Calculated properties

crystal  symmetry  case  functional  remark  result  experiment
Ti₅C₂N₃  I4/mmm  -  PW91  -  density of states N(E) averaged over approximately E_F ± 0.4 eV 0.333 states/eV per atom  -
TiSiC2  R3m  (11-20) surface, 8.0 Å film  PET-MAD-S 1.6 (machine-learned potential)  -  surface energy γ 2.09 J m⁻²  -
ordered ZnSe₀.₅Te₀.₅  P3m1  (112̄0) slab, 6.1 Å thick film  LDA  -  VBM depth below vacuum 5.81 eV  -
wurtzite AlAs  -  (101̄0) slab, 6.9 Å thick film  HSE06@PBE  -  electron affinity χ 3.52 eV  AlAs (F-43m): electron affinity = 3.5 eV (300 K)
SiC  Pmma  -  r²SCAN  -  density of states N(E) averaged over approximately E_F ± 0.2 eV 0.124 states/eV per atom  -
PbSnPt₂Ti₂  P4̄m2  -  GGA-PBEsol  -  volume 19.9 Å³ per atom  -
MgSn2O4  Imma  neutral O vacancy (3-fold site), 28-atom cell, from the pure elements  MACE-MPA-0 (machine-learned potential)  -  formation enthalpy 3.28 eV  -
InTaS2Se2  P21/c  (001) surface, 12.7 Å film  GGA-PBE  -  VBM depth below vacuum 5.80 eV  -
tetragonal Al₃Zr  -  V_Al⁰ center (site 1 of 3), calculated in a cell of 40 atoms  GGA-PBEsol  -  average outward displacement of the defect's nearest neighbors -0.029 Å; maximum host-atom displacement 0.081 Å  -
Ni₂SbTe₂  P6₃/mmc  two-dimensional (2D) nanosheet, 1 layer thick  LDA  -  work function Φ 4.79 eV  -
NiTeSe  P3m1  (112̄0) slab, 3.7 Å thick film  LDA  -  electron affinity χ 4.52 eV  -
LuGe₂NbO₈  I4̄m2  -  GGA-PBE  doubtful  hole eff. mass (directional harmonic avg.) 1.428 m0  -
Ni2In-type AlZr₂  -  Al_Zr⁰ center (14-fold site), supercell of 36 atoms, under zirconium-rich conditions  GGA-PBEsol  -  formation enthalpy 0.75 eV  -
ordered Hf₀.₅Zr₀.₅SiO₄  I4̄  -  r²SCAN  -  calculated band gap 4.78 eV  -
P-WCu₂S₄  -  two-dimensional (2D) nanosheet, 4-layer stack  PET-OMAD-S+D3(BJ) (machine-learned potential)  -  cleaving energy 0.60 J m⁻²  -
zinc-blende AlP  F-43m  (110) surface, 7.7 Å film  r2SCAN+D3(BJ)  -  VBM depth below vacuum 6.06 eV  -
ordered BiSbSe₁.₅Te₁.₅  -  two-dimensional (2D) nanosheet  HSEsol  doubtful  electron affinity χ 4.77 eV  -
geikielite (MgTiO3)  R-3  (11-20) surface, 7.6 Å film  GGA-PBE  -  surface energy γ 1.22 J m⁻²  -
SbSI  Pnma  Se_I center, on 1 of 8 sublattice sites  PBE+D3(BJ)  -  calculated maximum gap around the Fermi energy 1.284 eV; calculated HOMO-LUMO gap 0.000 eV  undoped SbSI (paraelectric, Pnma): optical gap = 1.95 eV (300 K, optical absorption edge)
WTaS₄  Cm  -  PBE+D3(BJ)  -  lattice parameter along the a axis 11.97 Å; b 3.233 Å; unit-cell edge length c 5.615 Å; D_calc 7.628 g/cc; average nearest-neighbor distance ⟨d_NN⟩ 2.423 Å; β (conventional cell) 99.04 °  -
rhombohedral SnCdO₃  -  (0001) slab, 5.0 Å thick film  GGA-PBEsol  -  average nearest-neighbor distance ⟨d_NN⟩ 2.084 Å; height difference between the highest and lowest nuclei in the film 3.158 Å; separation of the closest pair of atoms 2.077 Å  -
ordered In₀.₅Ga₀.₅Sb  P3m1  (112̄0) slab, 6.8 Å thick film  GGA-PBE  -  VBM depth below vacuum 4.89 eV  -
GaS  R3̄m  two-dimensional (2D) nanosheet, 2-layer stack  PBE+D3(BJ)  -  VBM depth below vacuum 5.95 eV  GaS (P63/mmc): ionisation energy = 6.5 eV
1H-CaAlSi  P-6m2  -  PBE+D3  -  density of states N(E) averaged over approximately E_F ± 0.2 eV 0.319 states/eV per atom; avg. Fermi velocity v_F 6.905 10⁵ m/s  -